Computed values

| Compound | System | Functional | Remark | Log10 of the net rate per site in s⁻¹, ignoring competing reactions (150 °C) | Log10 of the net rate per site in s⁻¹, ignoring competing reactions (250 °C) | Log10 of the net rate per site in s⁻¹, ignoring competing reactions (350 °C) | Log10 of the net rate per site in s⁻¹, ignoring competing reactions (450 °C) |
|---|---|---|---|---|---|---|---|
| monoclinic HfO2(001) after amination to coverages of 3.8 nm⁻² bridging NH2 and 3.8 nm⁻² bridging OH | reaction O-H* + Hf(NMe2)4 → O-Hf(NMe2)3* + HNMe2 (Hf(NMe2)4 = tetrakis(dimethylamido)hafnium), 1.06 nm² slab cell, gas phase at 10 Pa | transition-state theory on rev-vdW-DF2//r2SCAN+rVV10 | this method missed its lab check on sticking probabilities; a lower path may exist; crowded by its periodic images; the slab has a lower form | 2.6 | 1.0 | -0.1 | -0.9 |
| methylated a-SiO2 slab modeling SiOCH, bearing 2.8 Si-CH3 groups and 1.4 OH groups per nm² | reaction O-H* + CCTBA → O-Co2(CO)6(C6H10·H)* (CCTBA = dicobalt hexacarbonyl tert-butylacetylene), 1.45 nm² slab cell, gas phase at 10 Pa | transition-state theory on rev-vdW-DF2//r2SCAN+rVV10 | this method missed its lab check on sticking probabilities; a lower path may exist; one patch of a glass that a learned potential made; the product can fall back, so it assumes a further step that takes 1 s; the slab may have a lower form; with estimated vibrations | -21.5 | -20.5 | -19.8 | -19.3 |